Relaxed structures from a DFT study of an As vacancy near the interface of pseudomorphic In0.5Al0.5As on In0.5Ga0.5As(001)

They can include metastable forms and reference structures, such as a clean host or a free molecule. Learned potentials proposed many of the starting structures, and made any amorphous part.

A periodic cell (Al48As191Ga48In96, charge -1), relaxed in HSE06:
383
Lattice="11.8138 11.8138 0 -11.8138 11.8138 0 0 0 35.1779" pbc="T T T"
As -4.315 4.435 0.677
As 1.594 4.436 0.686
As -1.596 7.389 0.683
As 4.312 7.389 0.685
As -10.22 10.34 0.684
As -4.314 10.341 0.685
As 1.593 10.343 0.682
As 7.502 10.344 0.681
As -7.502 13.293 0.687
As -1.597 13.294 0.684
As 4.312 13.298 0.677
As 10.218 13.294 0.682
As -4.313 16.248 0.686
As 1.596 16.251 0.677
As -1.594 19.202 0.682
As 4.311 19.201 0.682
In -5.909 5.909 2.15
In 5.905 11.819 2.147
In 0 17.723 2.15
In -0.002 0.002 2.151
Ga -2.958 2.956 2.155
Ga 2.951 2.955 2.16
In -0.004 5.91 2.153
In 5.905 5.91 2.153
Ga -8.862 8.861 2.159
Ga -2.956 8.862 2.16
Ga 2.951 8.864 2.157
Ga 8.859 8.864 2.156
In -5.909 11.814 2.155
In -0.003 11.817 2.153
Ga -2.955 14.769 2.16
Ga 2.952 14.772 2.155
As -1.593 4.432 3.626
As 4.317 4.432 3.626
As -4.32 7.381 3.627
As 1.588 7.384 3.626
As -7.497 10.336 3.629
As -1.59 10.339 3.627
As 4.317 10.342 3.623
As 10.224 10.339 3.625
As -10.226 13.288 3.626
As -4.318 13.288 3.628
As 1.589 13.292 3.624
As 7.494 13.291 3.625
As -1.587 16.246 3.626
As 4.317 16.246 3.626
As -4.318 19.198 3.624
As 1.59 19.195 3.628
In -0.004 2.951 5.096
Ga -2.958 5.905 5.1
Ga 2.951 5.906 5.096
In -5.909 8.856 5.101
In -0.002 8.86 5.098
In 5.905 8.861 5.094
Ga -8.863 11.811 5.098
Ga -2.954 11.811 5.099
Ga 2.952 11.814 5.096
Ga 8.858 11.813 5.096
In -5.909 14.766 5.096
In 0 14.766 5.099
In 5.905 14.767 5.099
Ga -2.955 17.72 5.095
Ga 2.952 17.717 5.101
In -0.002 20.672 5.096
As -4.32 4.427 6.574
As 1.589 4.426 6.564
As -1.59 7.38 6.568
As 4.317 7.382 6.563
As -10.226 10.332 6.568
As -4.316 10.332 6.57
As 1.589 10.336 6.567
As 7.495 10.334 6.566
As -7.497 13.286 6.565
As -1.589 13.287 6.568
As 4.317 13.287 6.568
As 10.223 13.286 6.567
As -4.318 16.241 6.564
As 1.591 16.239 6.574
As -1.591 19.194 6.566
As 4.317 19.19 6.573
In 0.001 5.902 8.038
In 5.904 5.902 8.036
Ga -2.953 8.854 8.044
Ga 2.953 8.856 8.037
Ga 8.857 8.855 8.039
In -5.908 11.809 8.039
In -0.001 11.809 8.043
In 5.906 11.808 8.04
Ga -8.861 14.762 8.037
Ga -2.956 14.763 8.038
Ga 2.955 14.758 8.047
Ga 8.861 14.761 8.042
In -0.005 17.715 8.041
Ga 2.949 20.667 8.042
In -0.004 23.621 8.042
In 5.902 17.713 8.053
As -1.584 4.42 9.508
As 4.317 4.423 9.505
As -4.313 7.376 9.516
As 1.593 7.376 9.506
As -7.497 10.329 9.507
As -1.588 10.33 9.515
As 4.318 10.329 9.509
As 10.221 10.327 9.511
As -10.222 13.283 9.506
As -4.318 13.285 9.507
As 1.588 13.282 9.516
As 7.498 13.281 9.511
As -1.595 16.238 9.509
As 4.317 16.228 9.525
As -4.321 19.191 9.507
As 1.584 19.191 9.511
In 0.008 2.946 10.984
Ga -2.943 5.896 10.985
Ga 2.955 5.898 10.981
In 5.903 8.849 10.985
In -5.906 8.857 10.984
In 0.007 8.851 10.984
Ga -8.861 11.804 10.98
Ga -2.955 11.81 10.983
Ga 2.955 11.802 10.986
Ga 8.858 11.801 10.986
In -5.907 14.761 10.982
In -0.008 14.759 10.983
In 5.919 14.753 10.998
Ga -2.965 17.71 10.983
Ga 2.937 17.705 10.985
In -0.01 20.661 10.99
As -10.226 10.326 12.447
As -7.495 13.28 12.446
As 10.233 13.276 12.446
As 4.321 19.172 12.435
As -4.287 4.41 12.462
As 1.6 4.419 12.452
As -1.574 7.366 12.453
As 4.317 7.369 12.453
As -4.318 10.335 12.454
As 1.599 10.319 12.458
As 7.491 10.324 12.456
As -1.599 13.29 12.455
As 4.317 13.277 12.457
As -4.326 16.238 12.456
As 1.557 16.247 12.465
As -1.606 19.185 12.455
Ga -2.91 2.941 13.945
In 0.019 5.895 13.936
Ga -2.945 8.849 13.91
Ga 2.961 8.837 13.941
In -5.907 11.816 13.932
In 0.002 11.807 13.908
In 5.902 11.792 13.936
Ga -8.844 14.759 13.93
Ga -2.967 14.762 13.94
Ga 2.943 14.768 13.909
In -5.921 17.704 13.94
In 5.919 17.702 13.91
Ga 2.947 20.638 13.897
Ga -2.971 20.653 13.937
In 0.002 23.618 13.927
In -0.062 17.695 13.963
As -1.509 4.387 15.435
As 4.327 4.402 15.415
As -4.288 7.35 15.371
As 1.614 7.348 15.419
As -7.487 10.281 15.35
As -1.582 10.324 15.372
As 4.319 10.313 15.415
As 10.22 10.322 15.382
As -10.206 13.271 15.387
As -4.334 13.302 15.41
As 1.574 13.306 15.37
As 7.504 13.286 15.379
As 4.317 16.236 15.373
As -4.341 19.181 15.413
As 1.573 19.178 15.374
As -1.683 16.255 15.458
Ga -2.908 5.884 16.844
In -5.895 8.815 16.83
In 0.014 8.854 16.845
Ga -8.857 11.742 16.812
Ga -2.948 11.807 16.835
Ga 2.946 11.834 16.83
Ga 8.869 11.814 16.845
In -0.033 14.767 16.848
In 5.916 14.769 16.846
Ga 2.942 17.707 16.839
Ga 2.986 5.874 16.92
In 5.9 8.825 16.913
In -5.878 14.795 16.943
In -0.028 20.635 16.855
In 0.127 2.947 16.958
Ga -3.112 17.685 16.997
As -4.291 4.423 18.307
As -1.529 7.335 18.318
As -10.229 10.295 18.299
As -4.264 10.26 18.274
As 1.563 10.394 18.292
As 7.5 10.353 18.316
As -7.449 13.156 18.256
As -1.648 13.323 18.313
As 4.31 13.304 18.304
As 10.243 13.287 18.314
As 1.572 16.242 18.306
As -1.637 19.186 18.33
As 4.312 19.177 18.304
As 4.31 7.358 18.396
As 1.808 4.331 18.496
As -4.583 16.366 18.587
Al 2.933 8.921 19.724
In -5.837 11.729 19.745
Al -2.925 2.956 19.772
In -5.896 5.895 19.766
In 0.099 5.868 19.783
Al -2.91 8.816 19.759
Al 8.821 8.852 19.783
In 5.905 11.833 19.777
In -0.039 11.855 19.767
Al -3.063 14.792 19.762
Al 2.943 14.775 19.762
In -0.036 17.704 19.784
Al 2.953 20.652 19.771
In -0.002 23.591 19.767
Al -8.559 14.548 19.951
In 5.348 5.928 20.424
As -1.558 4.43 21.228
As -4.292 7.37 21.225
As 1.611 7.461 21.211
As -7.504 10.315 21.222
As -1.615 10.347 21.218
As 10.198 10.325 21.236
As 4.31 10.356 21.232
As -10.203 13.218 21.242
As -4.358 13.287 21.229
As 1.585 13.309 21.228
As 7.521 13.308 21.23
As -1.655 16.242 21.226
As 4.306 16.243 21.227
As -4.36 19.2 21.225
As 1.584 19.181 21.227
In -6.461 14.746 22.036
Al 3.252 6.128 22.504
In 0.098 2.993 22.675
Al -2.924 5.905 22.681
In -5.908 8.843 22.68
In -0.001 8.898 22.689
In 5.976 8.943 22.714
Al -8.883 11.753 22.726
Al -2.991 11.822 22.671
Al 2.953 11.836 22.682
Al 8.903 11.858 22.694
In -0.036 14.784 22.673
In 5.917 14.78 22.691
Al -3.064 17.691 22.691
Al 2.943 17.714 22.692
In -0.04 20.633 22.69
As -4.577 16.116 23.872
As 1.814 4.529 23.959
As -4.287 4.438 24.149
As -1.574 7.387 24.142
As -4.308 10.322 24.141
As -7.511 13.314 24.06
As -1.641 13.305 24.128
As 10.279 13.34 24.138
As 1.577 16.245 24.149
As -1.656 19.165 24.142
As 4.359 7.518 24.203
As -10.247 10.28 24.164
As 1.589 10.38 24.157
As 7.554 10.413 24.183
As 4.307 13.312 24.152
As 4.306 19.185 24.152
Al 2.988 2.987 25.529
In 0.13 5.914 25.497
In -5.913 11.852 25.541
Al -3.107 14.805 25.459
In -5.878 17.69 25.512
Al -2.909 2.978 25.605
In -5.897 5.906 25.608
Al -2.943 8.86 25.604
Al 2.956 8.934 25.637
Al 8.866 8.868 25.613
In -11.799 11.821 25.609
In -0.029 11.854 25.6
In 5.918 11.86 25.624
Al 2.942 14.782 25.611
In -0.034 17.722 25.604
Al 2.947 20.655 25.619
As -1.519 4.475 27.013
As 4.313 4.458 27.035
As -7.506 10.362 27.034
As -10.188 13.329 27.028
As -4.328 13.31 27.035
As -1.692 16.234 26.991
As -4.324 19.187 27.038
As -4.3 7.391 27.07
As 1.619 7.407 27.063
As 10.222 10.35 27.076
As -1.605 10.352 27.067
As 4.317 10.394 27.099
As 1.581 13.312 27.075
As 7.536 13.327 27.078
As 4.307 16.252 27.075
As 1.583 19.184 27.077
In 0.02 2.967 28.509
Al -2.911 5.919 28.502
Al 2.968 5.917 28.518
In -5.913 8.882 28.509
In 0 8.871 28.52
In 5.907 8.858 28.513
Al -8.855 11.838 28.504
Al -2.972 11.836 28.509
Al 8.869 11.826 28.536
Al 2.945 11.85 28.55
In -5.922 14.785 28.504
In -0.064 14.792 28.484
In 5.918 14.787 28.535
Al -2.969 17.726 28.507
Al 2.943 17.72 28.537
In 0.001 20.682 28.537
As 1.61 4.442 29.991
As -4.278 4.451 29.981
As -1.592 7.398 29.996
As 4.308 7.396 29.997
As 1.597 10.348 29.997
As 7.506 10.34 29.988
As -10.205 10.356 29.984
As -4.313 10.351 29.987
As -7.508 13.305 29.989
As -1.618 13.303 29.988
As 4.312 13.317 30.008
As 10.23 13.31 29.989
As -4.317 16.25 29.987
As 1.565 16.241 29.977
As -1.61 19.198 29.987
As 4.306 19.212 29.985
In -5.895 5.923 31.441
In -0.01 11.828 31.45
In 0.007 0.011 31.454
Al -2.943 2.966 31.456
Al 2.955 2.963 31.46
In 0.008 5.915 31.455
In 5.906 5.914 31.456
Al -8.859 8.873 31.454
Al -2.956 8.874 31.453
Al 2.953 8.871 31.461
Al 8.859 8.865 31.456
In -5.912 11.826 31.453
In 5.908 11.818 31.455
Al -2.966 14.778 31.458
Al 2.937 14.784 31.455
In -0.009 17.729 31.455
As -1.594 4.443 32.928
As 4.307 4.44 32.931
As -4.305 7.394 32.925
As 1.601 7.391 32.931
As -7.507 10.347 32.927
As -1.604 10.35 32.925
As 4.307 10.348 32.929
As 10.216 10.347 32.921
As -10.211 13.298 32.93
As -4.312 13.296 32.929
As 1.593 13.297 32.925
As 7.51 13.299 32.92
As -1.606 16.252 32.928
As 4.307 16.263 32.911
As -4.308 19.203 32.929
As 1.597 19.205 32.92
In 0.001 2.96 34.393
Al -2.954 5.915 34.394
Al 2.952 5.913 34.398
In -5.908 8.867 34.39
In -0.004 8.869 34.389
In 5.905 8.867 34.392
Al -8.861 11.819 34.398
Al -2.958 11.82 34.396
Al 2.949 11.822 34.394
Al 8.861 11.821 34.391
In -5.91 14.773 34.395
In -0.006 14.774 34.391
In 5.902 14.776 34.378
Al -2.956 17.726 34.398
Al 2.954 17.731 34.388
In -0.001 20.68 34.388

A periodic cell (Al48As191Ga48In96, charge -2, net moment 1 μB), relaxed in HSE06:
383
Lattice="11.8138 11.8138 0 -11.8138 11.8138 0 0 0 35.1779" pbc="T T T"
As -4.318 4.439 0.681
As 1.592 4.437 0.684
As -1.6 7.394 0.682
As 4.309 7.39 0.682
As -10.22 10.344 0.687
As -4.317 10.347 0.689
As 1.588 10.345 0.681
As 7.499 10.343 0.682
As -7.504 13.298 0.687
As -1.6 13.298 0.687
As 4.307 13.302 0.678
As 10.217 13.298 0.683
As -4.315 16.25 0.686
As 1.59 16.253 0.686
As -1.596 19.204 0.684
As 4.309 19.208 0.689
In -0.005 5.913 2.147
In 5.903 5.912 2.15
In 5.902 11.821 2.143
In -0.003 0.005 2.151
Ga -2.958 2.959 2.153
Ga 2.95 2.957 2.158
In -5.91 5.912 2.151
Ga -8.863 8.866 2.162
Ga -2.958 8.865 2.158
Ga 2.949 8.864 2.152
Ga 8.858 8.864 2.155
In -5.912 11.82 2.155
In -0.005 11.819 2.15
Ga -2.958 14.772 2.16
Ga 2.949 14.772 2.155
In -0.004 17.727 2.154
As -1.59 4.432 3.621
As 4.318 4.431 3.624
As -4.317 7.382 3.626
As 1.589 7.382 3.621
As -7.496 10.338 3.63
As -1.589 10.338 3.625
As 4.318 10.339 3.618
As 10.225 10.338 3.624
As -10.224 13.289 3.627
As -4.317 13.289 3.628
As 1.59 13.289 3.623
As 7.496 13.289 3.621
As -1.589 16.245 3.627
As 4.318 16.245 3.624
As -4.317 19.196 3.624
As 1.59 19.196 3.629
In -0.002 2.952 5.093
Ga -2.953 5.903 5.093
Ga 2.953 5.904 5.093
In -5.907 8.856 5.098
In 0 8.857 5.092
In 5.906 8.86 5.09
Ga -8.861 11.811 5.098
Ga -2.953 11.81 5.097
Ga 2.954 11.809 5.09
Ga 8.859 11.811 5.093
In -5.908 14.765 5.096
In 0.001 14.764 5.096
In 5.907 14.764 5.092
Ga -2.954 17.718 5.096
Ga 2.954 17.716 5.098
In -0.001 20.672 5.096
As -4.313 4.422 6.562
As 1.593 4.423 6.562
As -1.584 7.374 6.561
As 4.321 7.377 6.56
As -10.221 10.329 6.567
As -4.312 10.328 6.567
As 1.595 10.329 6.56
As 7.499 10.33 6.562
As -7.493 13.283 6.565
As -1.584 13.282 6.565
As 4.322 13.279 6.559
As 10.227 13.283 6.562
As -4.313 16.237 6.565
As 1.596 16.234 6.567
As -1.587 19.19 6.565
As 4.322 19.187 6.568
In 0.004 5.897 8.036
Ga -2.946 8.847 8.036
Ga 2.957 8.85 8.034
In -5.903 11.804 8.038
In 0.006 11.801 8.036
In 5.909 11.803 8.036
Ga 2.961 14.749 8.035
Ga -8.858 14.758 8.036
Ga -2.949 14.756 8.037
Ga 8.864 14.757 8.036
In -5.905 17.712 8.035
In 0.003 17.71 8.037
In 5.913 17.706 8.04
Ga -2.952 20.664 8.035
Ga 2.956 20.661 8.039
In 0.001 23.619 8.038
As -1.581 4.414 9.502
As 4.324 4.415 9.502
As -4.305 7.367 9.504
As 1.599 7.37 9.502
As -7.489 10.321 9.504
As -1.576 10.316 9.503
As 4.324 10.32 9.502
As 10.227 10.322 9.503
As -10.218 13.277 9.503
As -4.308 13.275 9.504
As 1.6 13.271 9.504
As 7.502 13.278 9.504
As -1.583 16.228 9.504
As 4.331 16.215 9.504
As -4.312 19.184 9.503
As 1.596 19.181 9.506
In 0.008 2.939 10.98
Ga -2.94 5.889 10.98
Ga 2.961 5.889 10.977
In -5.896 8.842 10.976
In 0.013 8.841 10.984
In 5.91 8.841 10.98
Ga -8.854 11.796 10.976
Ga -2.942 11.792 10.974
Ga 2.962 11.79 10.981
Ga 8.862 11.798 10.977
In 0.008 14.747 10.975
In 5.919 14.744 10.994
In -5.9 14.75 10.978
Ga -2.95 17.702 10.977
Ga 2.964 17.69 10.968
In 0.001 20.657 10.979
As 1.603 4.41 12.444
As -1.569 7.355 12.449
As 4.328 7.357 12.445
As -10.218 10.317 12.439
As -4.3 10.312 12.439
As 7.5 10.318 12.443
As -7.486 13.267 12.44
As -1.574 13.262 12.438
As 10.231 13.27 12.44
As -4.307 16.222 12.443
As 1.601 16.219 12.439
As -1.587 19.176 12.444
As 4.333 19.158 12.427
As -4.297 4.411 12.452
As 1.609 10.309 12.454
As 4.328 13.258 12.454
Ga -2.928 2.935 13.929
In -5.887 5.89 13.926
In 0.022 5.882 13.935
Ga -2.934 8.835 13.917
Ga 2.969 8.823 13.935
In -5.89 11.79 13.914
In 0.016 11.789 13.92
In 5.907 11.77 13.937
Ga -8.846 14.743 13.919
Ga -2.941 14.735 13.912
Ga 2.962 14.741 13.92
In -5.901 17.689 13.925
In 0.003 17.691 13.912
Ga 2.964 20.63 13.889
Ga -2.956 20.65 13.92
In 0.005 23.61 13.917
As -7.477 10.272 15.337
As -1.545 4.389 15.407
As 4.334 4.392 15.388
As 1.622 7.339 15.409
As -4.291 7.363 15.391
As -1.565 10.303 15.381
As 4.339 10.274 15.417
As 10.225 10.315 15.375
As -10.212 13.264 15.375
As -4.296 13.26 15.375
As 1.604 13.264 15.389
As 7.497 13.275 15.373
As -1.58 16.212 15.374
As 4.324 16.227 15.377
As -4.314 19.169 15.387
As 1.589 19.178 15.367
Ga -8.841 11.742 16.797
Ga 8.857 11.796 16.84
Ga 2.955 17.709 16.845
In 0.071 2.936 16.91
Ga 2.98 5.848 16.899
Ga -2.913 5.884 16.858
In -5.883 8.85 16.863
In 0.025 8.829 16.863
In 5.906 8.77 16.922
Ga -2.93 11.782 16.854
Ga 2.967 11.774 16.859
In -5.888 14.725 16.868
In 0.002 14.738 16.861
In 5.914 14.753 16.855
Ga -2.96 17.677 16.855
In -0.006 20.644 16.853
As -7.452 13.148 18.24
As -4.306 4.423 18.311
As -1.534 7.333 18.34
As -10.227 10.317 18.295
As -4.286 10.314 18.325
As 1.626 10.289 18.335
As 7.5 10.318 18.314
As -1.585 13.264 18.32
As 4.317 13.276 18.314
As 10.215 13.277 18.301
As -4.29 16.194 18.324
As 1.592 16.237 18.309
As -1.606 19.175 18.31
As 4.312 19.194 18.308
As 1.717 4.339 18.41
As 4.355 7.256 18.421
Al -2.943 2.949 19.773
In -5.9 5.911 19.776
In 0.095 5.863 19.814
Al -2.911 8.842 19.767
Al 2.978 8.796 19.811
Al -8.851 8.874 19.776
In 0.012 11.782 19.775
In 5.909 11.796 19.786
In -5.794 11.867 19.842
Al -8.646 14.599 19.826
Al -3 14.676 19.828
Al 2.951 14.76 19.77
In -0.015 17.701 19.791
Al -2.975 20.643 19.782
In -0.029 23.593 19.769
In -5.909 17.508 19.958
As -1.594 4.432 21.232
As -4.31 7.398 21.231
As -1.597 10.335 21.244
As 4.311 10.325 21.248
As 10.188 10.315 21.235
As -7.51 10.379 21.211
As -10.253 13.261 21.195
As 1.594 13.293 21.233
As 7.508 13.291 21.234
As -1.632 16.242 21.226
As 4.305 16.246 21.229
As 1.596 19.202 21.223
As 1.696 7.305 21.317
As -4.31 19.176 21.252
As -4.486 13.5 21.379
In -7.144 15.589 21.945
Al -3.027 11.914 22.587
In 0.028 2.968 22.689
Al -2.954 5.92 22.686
In 0.032 8.839 22.68
In 5.912 8.843 22.714
In -5.92 8.905 22.675
Al 2.949 11.816 22.694
Al 8.864 11.818 22.704
Al -8.872 11.866 22.694
In -0.028 14.779 22.681
In 5.906 14.772 22.693
Al 2.947 17.732 22.692
In -0.01 20.669 22.697
Al -3.019 17.668 22.753
Al 3.128 5.875 22.867
As -7.523 13.543 23.914
As -4.536 16.116 23.903
As -1.628 7.423 24.15
As -10.221 10.351 24.14
As -4.325 10.41 24.109
As -1.648 13.319 24.128
As 1.589 16.254 24.148
As 4.303 19.221 24.143
As -4.311 4.443 24.154
As 1.54 4.482 24.203
As 7.509 10.347 24.165
As 1.582 10.362 24.165
As 4.302 13.3 24.159
As 10.22 13.31 24.153
As -1.617 19.197 24.151
As 4.33 7.481 24.288
In -5.952 12.017 25.419
Al -3.071 14.867 25.473
In -5.829 17.673 25.538
In 0.002 0.011 25.611
Al -2.957 2.966 25.616
Al 2.933 2.967 25.569
In -5.914 5.932 25.603
In -0.058 5.946 25.636
Al -8.86 8.899 25.602
Al -2.993 8.923 25.582
Al 8.863 8.863 25.624
In 5.904 11.823 25.617
In -0.043 11.859 25.581
Al 2.941 14.784 25.612
In -0.01 17.742 25.61
Al 2.938 8.933 25.671
As 4.292 4.468 27.036
As -7.49 10.455 26.975
As -4.33 13.349 27.015
As -1.653 16.262 27.024
As -1.639 4.454 27.104
As -4.322 7.424 27.064
As 1.572 7.415 27.09
As -1.624 10.373 27.065
As 4.299 10.396 27.126
As 10.211 10.356 27.083
As -10.222 13.314 27.072
As 1.575 13.311 27.072
As 7.501 13.305 27.084
As 4.3 16.266 27.074
As -4.315 19.2 27.074
As 1.604 19.222 27.07
In -0.008 2.974 28.528
Al -2.987 5.942 28.544
Al 2.949 5.922 28.517
In -5.934 8.945 28.468
In -0.029 8.896 28.531
In 5.901 8.863 28.525
Al -8.861 11.84 28.512
Al 8.856 11.827 28.544
Al -2.995 11.863 28.492
In -5.933 14.801 28.491
In -0.045 14.804 28.495
In 5.898 14.789 28.534
Al -2.956 17.739 28.526
Al 2.946 17.747 28.534
In -0.001 20.69 28.533
Al 2.932 11.862 28.561
As 1.593 4.45 29.999
As -4.326 4.454 30.014
As -1.619 7.412 30.007
As 4.292 7.401 30.001
As 7.498 10.345 30.005
As -10.209 10.357 29.992
As -4.323 10.371 29.981
As 1.579 10.362 30.01
As -7.513 13.319 29.99
As -1.626 13.318 29.982
As 4.298 13.327 30.02
As 10.207 13.313 30.007
As -4.321 16.257 29.988
As 1.578 16.26 29.985
As -1.602 19.214 30.004
As 4.307 19.251 29.97
In -5.927 5.949 31.448
In 5.9 5.92 31.45
In -5.92 11.84 31.449
In 0 0.016 31.453
Al -2.964 2.972 31.467
Al 2.946 2.969 31.457
In -0.011 5.926 31.452
Al -8.864 8.882 31.458
Al -2.976 8.892 31.455
Al 2.94 8.878 31.461
Al 8.857 8.873 31.466
In -0.027 11.845 31.45
In 5.899 11.827 31.458
Al -2.971 14.788 31.455
Al 2.933 14.799 31.466
In -0.005 17.737 31.46
As -1.606 4.45 32.932
As 4.301 4.446 32.929
As -4.318 7.404 32.93
As 1.59 7.395 32.932
As -7.51 10.358 32.93
As -1.615 10.36 32.929
As 4.298 10.353 32.932
As 10.214 10.354 32.93
As -10.217 13.302 32.932
As -4.315 13.303 32.931
As 1.585 13.306 32.929
As 7.499 13.301 32.933
As -1.608 16.259 32.929
As 4.296 16.278 32.927
As -4.313 19.205 32.931
As 1.599 19.211 32.93
In -0.006 2.965 34.388
Al -2.963 5.923 34.393
Al 2.946 5.917 34.394
In -5.916 8.877 34.393
In -0.012 8.876 34.384
In 5.9 8.87 34.388
Al -8.865 11.825 34.398
Al -2.965 11.829 34.399
Al 2.942 11.828 34.392
Al 8.857 11.824 34.395
In -5.915 14.78 34.39
In -0.011 14.782 34.393
In 5.895 14.787 34.381
Al -2.959 17.73 34.397
Al 2.945 17.738 34.402
In -0.003 20.686 34.391
